First-principles data

When one impact of a neutral 6.8 eV Xe atom on clean Pt(111) (incidence angle 30° from the surface normal, impact parameters 1.34 and 1.09 Å to two top-layer Pt atoms, slab at 0 K, depth measured from the topmost host atom, positive inward) is calculated with r2SCAN molecular dynamics (remark: one trajectory, not a mean), the depth coordinate of the projectile at time 122.4 fs is -1.94 Å, the depth coordinate of the projectile at time 152.4 fs is -2.17 Å, the depth coordinate of the projectile at time 210.3 fs is -2.89 Å, the depth coordinate of the projectile at time 267.3 fs is -3.65 Å, the depth coordinate of the projectile at time 296 fs is -4.03 Å and the depth coordinate of the projectile at time 353.5 fs is -4.77 Å. When one impact of a neutral 50 eV Ar atom on (2×1)-reconstructed silicon (100) surface with one hydrogen atom bonded to each dimer atom (incident along the normal, on a line that passes 1.92 Å from Si 1.2 Å below the top and 0.14 Å from Si 2.5 Å below the top, slab at 0 K, at the moment of the greatest force on the projectile) is calculated with r2SCAN molecular dynamics (remark: the slab is thin for this impact; one trajectory, not a mean), the projectile depth below the topmost host atom (negative if above) is 1.28 Å. When one impact of a neutral 5 eV Cl atom on clean W(110) (normal incidence, aimed 0.1 Å from the topmost W atom, impact parameters 0.10 Å to top-layer W and 1.48 Å to W lying 2.1 Å below the top, slab temperature 0 K, depth measured from the topmost host atom (negative above it)) is calculated with r2SCAN molecular dynamics (remark: one trajectory, not a mean), the depth coordinate of the projectile at time 1.3 fs is -3.57 Å, the depth coordinate of the projectile at time 11.5 fs is -2.94 Å, the depth coordinate of the projectile at time 21 fs is -2.31 Å, the depth coordinate of the projectile at time 33.6 fs is -1.69 Å, the depth coordinate of the projectile at time 37.1 fs is -1.73 Å and the depth coordinate of the projectile at time 50.1 fs is -2.35 Å.